DFT results

At the G0W0+BSE level, MgSc2SnO6 (R3) shows an index of refraction at 589 nm (excitons included) of 2.019.
According to BEEF-vdW, Ga1 Zr1 (P4/mmm) (on the lattice of ZrAl) has an in-plane ρ$_{0}$ × λ (⊥ c) of 8.338 10⁻¹⁶ Ω m² and a c-axis resistivity–mean free path product of 14.68 10⁻¹⁶ Ω m².
According to SevenNet-0 (machine-learned potential), Zr2O (P-31m) has an atomic volume of 16.5 A^3/atom.
At the GFN1-xTB (tight binding) level, GeSi5 (P3m1) shows an atomic volume of 22.3 A^3/atom.
At the DFT-r2SCAN level, Co4 P4 S3 Se1 (R3) shows a softest optical mode frequency at q = 0 (negative if unstable) of 186.2 cm^-1, a mean electronic dielectric constant ε$_{∞}$ of 17.59 and a long-wavelength index of refraction (isotropic average) of 4.194.
At the GW (G0W0 from r²SCAN) level, Al8 As4 P3 Sb1 (Pm) shows a calculated band-gap energy of 1.51 eV.
At the PET-OMat-S (machine-learned potential) level, S4 Sn5 Te1 (R-3m) shows a softest optical mode frequency at q = 0 (negative if unstable) of -52.87 cm^-1.
According to DFT-PBEsol, Al2 Ga3 N3 P2 (R3m) has a softest optical mode frequency at q = 0 (negative if unstable) of 61.41 cm^-1.
According to DFT-HSE06, Rb2LiInF6 (Fm-3m) has a calculated band-gap energy of 7.79 eV.
At the HISS+SOC level, Ag1 Cu2 Y3 (P4/mmm) shows an atomic volume of 22.4 A^3/atom.
At the DFT-HSE06 level, Ag1 Cu2 Sn1 (P4mm) shows an atomic volume of 16.5 A^3/atom.
According to DFT-PBEsol, Cu1 Ir2 Mg3 (Cmmm) (remark: without LO-TO splitting) has a maximum zone-center phonon frequency (no LO-TO splitting) of 360 cm^-1.
At the DFT-r2SCAN level, Br1 Hg1 In1 (F-43m) (remark: without LO-TO splitting) shows a maximum zone-center phonon frequency (no LO-TO splitting) of 63 cm^-1.
At the DFT-HSE06 level, Al3 Cd1 Ru2 (P4/mmm) shows a second-order elastic constant C$_{33}$ of 118.6 GPa, a second-order elastic constant C$_{44}$ of 77.35 GPa, a Hill-averaged Poisson ratio of 0.235, a longitudinal acoustic velocity (polycrystalline average) of 5.558 km s⁻¹, a transverse wave speed c$_{T}$ in a polycrystalline solid of 3.271 km s⁻¹ and a θ$_{D}$^el of 437.8 K.
At the DFT-HSE06 level, Ge11C (P3m1) shows a D(E) averaged from about 0.4 eV below to about 0.4 eV above E$_{F}$ of 0.056 states/eV per atom.
At the DFT-HSE06 level, As3 Cs2 Mg4 Na2 P1 (I4mm) shows a calculated band-gap energy of 1.47 eV.